Simulation summary

orthorhombic TaPt (space group Amm2) | MACE-MPA-0 (machine-learned potential) | wavenumber of the lowest-lying optical phonon at the Brillouin zone centre (negative if imaginary): 77.77 cm-1
HfTaWMo (space group Cmm2) | PET-OMat-S (machine-learned potential) | wavenumber of the lowest-lying optical phonon at the Brillouin zone centre (negative if imaginary): 66.09 cm-1
rhombohedral V3Mo2 (space group R-3m), at a pressure of 3 GPa | HSE06 | wavenumber of the lowest-lying optical phonon at the Brillouin zone centre (negative if imaginary): 210.8 cm-1
Lu3Sb2S (space group P-3m1) | PBEsol | wavenumber of the lowest-lying optical phonon at the Brillouin zone centre (negative if imaginary): 72.63 cm-1 | phonon contribution to the basal-plane electrical resistivity at 300 K: 28.41 μΩ cm | phonon-limited resistivity along the c axis at 300 K: 55.87 μΩ cm | EPC constant λ: 0.334 | average distance an electron travels between collisions at 300 K: 7.828 nm
Sr2AgMg (space group Amm2) | HSEsol | wavenumber of the lowest-lying optical phonon at the Brillouin zone centre (negative if imaginary): 73.18 cm-1
Ti4NiPd (space group Cmmm) | HSE06 | wavenumber of the lowest-lying optical phonon at the Brillouin zone centre (negative if imaginary): 90.19 cm-1
cubic FeSc3N (space group Pm-3m) | PET-OMat-S (machine-learned potential) | wavenumber of the lowest-lying optical phonon at the Brillouin zone centre (negative if imaginary): -55.90 cm-1
orthorhombic MoAg (space group Amm2) | PBEsol | wavenumber of the lowest-lying optical phonon at the Brillouin zone centre (negative if imaginary): 82.56 cm-1 | EPC constant λ: 0.483 | average distance an electron travels between collisions at 300 K: 3.224 nm
tetragonal RuNi4Al5 (space group P4/mmm) | MACE-MPA-0 (machine-learned potential) | wavenumber of the lowest-lying optical phonon at the Brillouin zone centre (negative if imaginary): 85.05 cm-1
tetragonal Cd3SnSe4 (space group I-42m) | r2SCAN | wavenumber of the lowest-lying optical phonon at the Brillouin zone centre (negative if imaginary): 32.42 cm-1
trigonal PbRuTeO6 (space group P312), (0001) plane strained biaxially by -2% | SevenNet-0 (machine-learned potential) | wavenumber of the lowest-lying optical phonon at the Brillouin zone centre (negative if imaginary): 71.14 cm-1
hexagonal ZnHf4InC2 (space group P-6m2) | PBEsol | wavenumber of the lowest-lying optical phonon at the Brillouin zone centre (negative if imaginary): 41.27 cm-1
rhombohedral AgSn2Sb (space group R-3m) | PET-OMat-S (machine-learned potential) | wavenumber of the lowest-lying optical phonon at the Brillouin zone centre (negative if imaginary): 72.27 cm-1
monoclinic ordered Zn0.5Cd0.5P2 (space group Pc), [010]–[001] shear strain: +4.5% | PBEsol | wavenumber of the lowest-lying optical phonon at the Brillouin zone centre (negative if imaginary): 65.46 cm-1 | mean electronic dielectric constant ε∞: 10.35 | direction-averaged n(0): 3.217
PtIn2 (space group Fm-3m), +4.5% shear strain between [110] and [001] | r2SCAN | wavenumber of the lowest-lying optical phonon at the Brillouin zone centre (negative if imaginary): 130.2 cm-1
Y3CuPbS7 (space group P63) | PET-MAD-S 1.6 (machine-learned potential) | wavenumber of the lowest-lying optical phonon at the Brillouin zone centre (negative if imaginary): 37.09 cm-1